[r²SCAN] tantalum hemicarbide (Ta2C) (P-3m1), Fe interstitial migration: QB(Fe, TS) from Bader charge analysis = -0.57 e, magnetic moment of Fe at the transition state = 0.77 Bohr magnetons, V_rel (saddle point) = 16.1 Å3, nearest iron-carbon distance at the transition state = 1.88 Å, nearest iron-tantalum distance at the transition state = 2.04 Å
[r²SCAN] iridium oxide (IrO2) (P42/mnm), Fe interstitial migration: QB(Fe, TS) from Bader charge analysis = 1.46 e, magnetic moment of Fe at the transition state = 3.54 Bohr magnetons, V_rel (saddle point) = 10.6 Å3, nearest iron-oxygen distance at the transition state = 1.91 Å, nearest iron-iridium distance at the transition state = 2.42 Å